Computed values

At the r2SCAN+U level, CoPa$_2$O$_6$ in Pbcn shows a largest atomic moment of 2.59 μB, a magnetisation of 0.00 T and a lead of parallel spins over the best other order of -3 meV per magnetic atom.
According to PBE, TmPdPtSn in F$\bar{4}$3m has a volume of 19.2 Å³/atom.
According to r2SCAN, TiAg in P4/mmm has a largest atomic moment of 0.90 μB, a magnetisation of 0.00 T, a size of the spin polarisation at Fermi level of 0.0 % and a lead of parallel spins over the best other order of -12 meV per magnetic atom.
According to r2SCAN, PaOsP in P-3m1 has a formation energy of -0.92 eV/atom.